r2SCAN+rVV10 predicts that the (311) surface plane of Sr₂CN₂F₂ (#64) has an EA (semi-local DFT) of 0.21 eV and an ionisation energy I at the semilocal level of 4.48 eV.